DFT results

With r2SCAN+rVV10 with HSE06 band edges, we obtain for P-3m1 SnSe2(0001) on Fm-3m RbCl(100) a VBM of the film relative to the substrate of 0.70 eV and a CBM of the film relative to the substrate of -4.32 eV.
Calculations on the O-terminated diamond(111)/Nb3Sn interface with r2SCAN with HSE06 band edges (remark: this method failed its lab check) yield a ΦBn of 4.00 eV and a ΦBp of 1.30 eV.
With DFT-r2SCAN, we obtain for F as an interstitial at the interface of Sc3Si5(11-20) on Si(001) (1.12×10¹⁴ per cm²) (remark: another sort of site lies lower; an idealized interface; this method failed its lab check) an energy of an interstitial in bulk Si relative to the main interface site of 2.30 eV, an E(interstitial at interface) − E(main interface site) of 0.00 eV, a relative defect energy of X_Si in the interface, referred to the main interface site of -0.12 eV, a ΔE (substituting for Si in bulk Sc3Si5, relative to the main interface site) of 0.23 eV and an interstitial site energy in the bulk-like region of Sc3Si5, referenced to the main interfacial site of 0.61 eV.
With r2SCAN with HSE06 band edges, we obtain for Pt3Sn on ZnTe(001) (remark: this method failed its lab check) a ΦBn of 1.09 eV and a ΦBp of 0.87 eV.
Calculations on P-31m Ta2N(10-10) on Ima2 Ca2Ga2O5(010) with r2SCAN+rVV10 (remark: this method failed a lab check: work of separation) yield a work of separation (WoS) of 2.88 J/m^2.
Calculations on K2Se(111) [Fm-3m] deposited on Ca4As2O(001) [I4/mmm] with r2SCAN+rVV10 with HSE06 band edges yield a VBM of the film relative to the substrate of -1.56 eV and a CBM of the film relative to the substrate of -0.46 eV.
Calculations on P63/mmc Ti2AlN(0001) on Pmc21 AlInN2(100) [wurtzite (11-20)] with r2SCAN+rVV10 yield a minimum interfacial distance of 1.89 Å and an interface dipole potential step ΔV of 1.47 eV.
With r2SCAN+rVV10, we obtain for a film of Hf(10-11) [P63/mmc] on NdScO3(001) [Pnma] (remark: this method failed a lab check: work of separation) a work of separation (WoS) of 2.46 J/m^2.
Calculations on BaZnF4(010) [Cmc21] deposited on AgInS2(110) [I-42d] with r2SCAN+rVV10 with HSE06 band edges yield a VBM of the film relative to the substrate of -3.54 eV and a CBM of the film relative to the substrate of 2.18 eV.
With r2SCAN+rVV10, we obtain for a film of Nb3Al2C(100) [P4132] on CuAlTe2(110) [I-42d] a minimum interfacial distance of 1.91 Å and an interface dipole potential step ΔV of -0.48 eV.
Calculations on a film of Pt2Ge3(100) [Pnma] on PrHg(110) [Pm-3m] with r2SCAN+rVV10 yield a work of separation (WoS) of 2.41 J/m^2, a minimum interfacial distance of 2.64 Å and a contact potential difference Φ(film) − Φ(substrate) of 1.41 eV.
Calculations on the O-terminated diamond(110)/Sc5Pb3 interface with r2SCAN with HSE06 band edges (remark: this method failed its lab check) yield a ΦBn of 3.96 eV and a ΦBp of 1.34 eV.
Calculations on crystalline V3HfN4 on amorphous HfSiO4 with DFT-r2SCAN (remark: a learned potential made the glass; this method failed its lab check) yield an effective work function of 4.010 eV.
Calculations on Si3N4(0001) (β-silicon nitride structure) covered by TiAl(101) with r2SCAN+rVV10 (remark: this method failed its lab check) yield an interfacial cleavage energy of 3.09 J/m^2, an effective work of adhesion min(W_sep, 2γ_metal) of 3.09 J/m^2 and a contact angle of 59 deg.
With r2SCAN+rVV10, we obtain for BiOI on Mo0.5W0.5Se2 an areal binding energy of 13.96 meV/Å^2, a d_interlayer of 3.647 Å and a potential step due to the interface dipole of -0.068 eV.
Calculations on a film of Tc(10-10) [P63/mmc] on CdP2(100) [Pna21] with r2SCAN+rVV10 (remark: this method failed a lab check: work of separation) yield a work of separation (WoS) of 2.29 J/m^2.